{"compound": "NdCdMg2", "space_group": "Fm-3m, No. 225", "method": "HSE06 hybrid DFT", "formation energy referenced to the Fm-3m phases of Mg3Nd and Cd3Nd [meV per atom]": -5.273, "Poisson's ratio from the Hill-averaged bulk and shear moduli": 0.375, "speed of sound (longitudinal, polycrystalline) [km s⁻¹]": 4.925, "transverse sound velocity vt of the polycrystalline aggregate [km s⁻¹]": 2.204, "Debye temperature ΘD from the average sound velocity [K]": 251.4}